First-principles data

1. amorphous In-Ga-Zn oxide (In:Ga:Zn = 3:2:1), H atom (of a hydroxyl; nearest O at 0.972 and 2.40 Å; its O has Ga at 1.85 Å (which has 4 O), Zn at 2.18 Å (5 O)) at interstitial H (charge +1; as a hydroxyl; nearest metals Ga at 2.4 Å, Zn at 2.5 Å, Ga at 3.1 Å, In at 3.2 Å and Zn at 3.7 Å): DFT (r2SCAN) (remark: such values missed their lab check, which had only other elements; a learned potential made the glass) ²H quadrupole coupling constant C_Q 0.283 MHz, asymmetry ηQ of the quadrupole coupling tensor 0.06
2. Al(111)/w-Al₀.₆₇Sc₀.₃₃N(0001)/Al(111) capacitor in short circuit, 8 cation planes thick, ordered alloy with zigzag chains of the rarer cation, fcc Al strained to fit the film, abrupt single-domain model, with 2/3 N added for each outermost cation at its top interface, polarized toward the top interface, planes counted from the interface that the polarization points away from: r2SCAN+rVV10 (remark: not checked against measurements; an electrode reconstructed) polar cation–anion offset (out of plane, cation plane no. 1) 0.49 Å, polar cation–anion offset (out of plane, cation plane no. 2) 0.51 Å, polar cation–anion offset (out of plane, cation plane no. 3) 0.51 Å, polar cation–anion offset (out of plane, cation plane no. 4) 0.51 Å, polar cation–anion offset (out of plane, cation plane no. 5) 0.51 Å, polar cation–anion offset (out of plane, cation plane no. 6) 0.51 Å
3. amorphous InGaZnO4, Ga atom (bonded to 5 O at 1.88 to 2.04 Å), defect-free, quenched sample 7: DFT (r2SCAN) (remark: such values missed their lab check; a learned potential made the glass) ⁷¹Ga quadrupolar coupling constant C_Q -15.5 MHz, asymmetry ηQ of the quadrupole coupling tensor 0.11
4. diamond cubic Si in Fd-3m, interstitial Cl, charge +1, no free-carrier scattering, 1e20 defects/cm³: PBEsol (partly with r2SCAN force constants) + T-matrix and Boltzmann transport (remark: the same calculation in r2SCAN missed its lab check on dopants that give free carriers; from a small supercell, whose images affect the defect strongly; rough, as an atom is too loosely held to be harmonic) κL (300 K, massless defect, IFC perturbation only) 92.3 W/(m K)
5. copper (Cu) in No. 225, foreign In atom on the (100) crystal face, (9 -1 1) vicinal slab, no reconstruction, steps ∥ [011], terraces 11.4 Å across, 1 In/7.6 Å of step, In-for-Cu substitution in the surface layer at the step foot: DFT-PBEsol (remark: converged only to about 0.04 eV) work function minus that of the bare surface 0.00 eV
6. breakup of a C6 chain into 2 CCC units (all species adsorbed) on the (0001) face of ruthenium, chain-C6: a chain of bare carbon atoms: r2SCAN+rVV10//rev-vdW-DF2 (remark: not checked against measurements) reaction energy E_rxn, non-interacting separate adsorbates -0.49 eV
7. wurtzite AlN with 37.5% Mg and 12.5% W on the cation sublattice, relaxed lattice parameters and positions (zero stress), one Al₂₄Mg₁₈W₆N₄₈ SQS, no configurational averaging: r2SCAN+rVV10 V/N_cation 23.11 Å³, unit-cell c/a ratio 1.527, average internal cell parameter u, in units of c 0.4002
8. bare, unpassivated (110) RuAl, surface Ru atom (bonded to H, 6 Al and 4 Ru, and to Si of the adsorbate; 0.1 Å above the adsorbate-free surface's top heavy atom; one of 2 alike) beside reacted SiH3(NMe2) (split into C2H7NSi (on Al and Ru) and 2 × H (on Ru)), θ = 1.00 nm⁻²: r2SCAN ΔSCF on r2SCAN+rVV10 geometries (remark: its lab check passed, but had no case like this; its calibration, in a metal, may not carry over; other products may be lower) Ru 3d5/2 core-level binding energy relative to EF (calibrated against one experimental peak) 278.94 eV
9. baddeleyite-type hafnia, F_O–V_O center, first O site 4-coordinate by Hf, mean 2.20 Å, second O site 3-coordinate by Hf, mean 2.08 Å, spin-only moments 1 μB (charge 0) and 0 μB (charge -1): DFT (r2SCAN) (remark: the host also self-traps holes; such values missed their lab check) full width at half maximum of the emission band at 0 K for hole capture at charge -1 0.44 eV
10. InP:Cd (F-43m, N_Cd = 6.1×10²⁰ cm⁻³, 3.12% of In sites), regular array of uncharged dopant atoms, r2SCAN+rVV10-optimized cell of the undoped host, spin-orbit effects omitted: TASK on r2SCAN geometries (remark: not checked against measurements) ratio of free-hole concentration to dopant concentration 1
11. gas-phase DEA pathway from Sn(SiH₃)₂ to the fragment anion SiH₃⁻ and its neutral counterpart Sn(SiH₃): B2GP-PLYP-D3(BJ)//ωB97X-D3(BJ) (remark: not checked against measurements) thermochemical threshold Eth(0 K) 0.99 eV
12. bare Mo(110), MoCl5 adsorbed on a full inhibitor layer of p-toluidine (bound by toluidine → C7H8N* + ½ H2; 2.0 per nm²), 1.54 nm² cell, gas at 10 Pa: transition-state theory on r2SCAN+rVV10 (remark: not checked against measurements; the adsorbed precursor is ionized, so this holds only at about one per cell; with estimated vibrations) log10 θeq of the intact molecule at 400 °C, neglecting reactions 0.0